Calculations on a neutral As atom on Si's site in H-covered 4H-SiC(11-20) (1.07 nm² cell) with r2SCAN+rVV10 yield a mean length of the As atom's bonds to the host (in the top atomic layer) of 2.07 Å, a mean length of the As atom's bonds to the host (in the second atomic layer) of 1.94 Å, a mean length of the As atom's bonds to the host (in the third atomic layer) of 1.94 Å, a mean length of the As atom's bonds to the host (in the fourth atomic layer) of 1.94 Å, a mean length of the As atom's bonds to the host (in the fifth atomic layer) of 1.94 Å and a mean length of the As atom's bonds to the host (in the top atomic layer, without that site's H) of 2.00 Å.